{"formula": "HF + Hf(OH)₃(NH₂) reaction yielding NH₃ + HfF(OH)₃ in water", "case": "undissociated species, c = 1 mol/L, pure H2O as implicit solvent only", "xc": "DLPNO-CCSD(T)/CBS//B3LYP-D4 plus ωB97M-V/SMD solvation", "remark": "checked against only a few measurements; the continuum hydrates HF too weakly", "Gibbs energy of reaction at 25 °C [kJ/mol]": -124.9}
{"formula": "the aqueous reaction HF + Hf(OH)3(NHHf(OH)3) → Hf(OH)3(NH2) + HfF(OH)3", "case": "undissociated molecules at 1 mol/L in pure water, no explicit solvent", "xc": "LC-ωPBE-D3(BJ)/SMD//B3LYP-D4", "remark": "checked against only a few measurements; the continuum hydrates HF too weakly", "Gibbs energy of reaction at 25 °C [kJ/mol]": -123.5}
{"formula": "H₂O₂ + Ge(GeH₃)₂(OGeH₃)₂ reaction yielding H₂O + Ge(GeH₃)(OGeH₃)₃ in water", "case": "undissociated species, c = 1 mol/L, pure H2O as implicit solvent only", "xc": "ωB97M-V/SMD//B3LYP-D4", "remark": "checked against only a few measurements", "Gibbs energy of reaction at 25 °C [kJ/mol]": -379.2, "electronic energy of reaction [kJ/mol]": -397.9}
{"formula": "the aqueous reaction H2O2 + Zn(OH)(SeH)(H2O)2 → H2O + Zn(OH)(OSeH)(H2O)2", "case": "undissociated molecules at 1 mol/L in pure water, no explicit solvent", "xc": "ωB97M-V/C-PCM//B3LYP-D4", "remark": "checked against only a few measurements", "Gibbs energy of reaction at 25 °C [kJ/mol]": -141.1}
{"formula": "aqueous reaction HF + C6H10O3Si2 (SMILES O[Si](O)(O[SiH3])c1ccccc1) → SiH3(OH) + C6H7FO2Si (SMILES O[Si](O)(F)c1ccccc1)", "case": "undissociated species, c = 1 mol/L, pure H2O as implicit solvent only", "xc": "r2SCAN-D4/SMD//B3LYP-D4", "remark": "checked against only a few measurements; the continuum hydrates HF too weakly", "Gibbs energy of reaction at 25 °C [kJ/mol]": -31.9}
{"formula": "the aqueous reaction Cl2 + SiH(SiH3)3 → HCl + SiCl(SiH3)3", "case": "undissociated molecules at 1 mol/L in pure water, no explicit solvent", "xc": "ωB97M-V/SMD//B3LYP-D4", "remark": "checked against only a few measurements", "Gibbs energy of reaction at 25 °C [kJ/mol]": -266.9, "electronic energy of reaction [kJ/mol]": -270.0}
{"formula": "HF + SiF₃(SiH₂F) reaction yielding SiH₃F + SiF₄ in water", "case": "undissociated species, c = 1 mol/L, pure H2O as implicit solvent only", "xc": "r2SCAN-D4/SMD//B3LYP-D4", "remark": "checked against only a few measurements; the continuum hydrates HF too weakly", "Gibbs energy of reaction at 25 °C [kJ/mol]": -148.9}
{"formula": "S(O)₂(OH)(OOH) + SiH₃(GeH₃) reaction yielding H₂SO₄ + GeH₂(OH)(SiH₃) in water", "case": "undissociated species, c = 1 mol/L, pure H2O as implicit solvent only", "xc": "DLPNO-CCSD(T)/CBS//B3LYP-D4 plus ωB97M-V/SMD solvation", "remark": "checked against only a few measurements", "Gibbs energy of reaction at 25 °C [kJ/mol]": -380.3}